First-principles data

FeMnCr (space group P-3m1, #164) by r²SCAN -> net magnetization 0.00 μB/atom
PuAgKS3 (space group Cmcm, #63) by r2SCAN+rVV10 -> net magnetization 0.00 μB/atom
Ni9FeTa2 (space group P4/mmm, #123) by r²SCAN -> net magnetization 0.39 μB/atom
RhUGeO (space group P4/nmm, #129) by r²SCAN -> net magnetization 0.64 μB/atom
CdHg2Am (space group Fm-3m, #225) by r²SCAN -> net magnetization 0.00 μB/atom
Pt15Pd4Ru (space group P4/mmm, #123) by r²SCAN -> net magnetization 0.00 μB/atom
Pt14WV (space group P4/mmm, #123) by r²SCAN -> net magnetization 0.00 μB/atom
Sn3Pd5Mn (space group P63/mcm, #193) by r²SCAN -> net magnetization 0.46 μB/atom
PaSc3K3S8 (space group R-3m, #166) by r2SCAN+rVV10 -> net magnetization 0.07 μB/atom
VZr4N4 (space group I4/m, #87) by r²SCAN -> net magnetization 0.00 μB/atom
HfNpCe2N6 (space group P21/c, #14) by r²SCAN -> net magnetization 0.00 μB/atom
Cu3Rb4Br10 (space group I4/mmm, #139) by r2SCAN+U+rVV10 -> net magnetization 0.02 μB/atom
Co5MnTi6 (space group Immm, #71) by r²SCAN -> net magnetization 0.31 μB/atom
TiMnGaC (space group P-3m1) by r²SCAN -> net magnetization 0.00 μB/atom
Os4Eu3Ge13 (space group Pm-3n, #223) by r²SCAN -> net magnetization 0.00 μB/atom
Mg2YBa (space group P4/mmm, #123) by r²SCAN -> net magnetization 0.07 μB/atom